DFT results

formula	space group	system	functional	cell volume per atom [Å³/atom]
In3Ag5O4	C2/m	-	DFT-PBE	20.4
monoclinic SnCdGe2O7	#5	-	DFT-r2SCAN	13.0
rhombohedral lithium osmate	#167	-3% equibiaxial strain in (0001)	DFT-r2SCAN	9.5
monoclinic Zn5Mg2O7	#8	-1.2% equibiaxial strain in (001)	rigid-ion Morse (force field)	11.6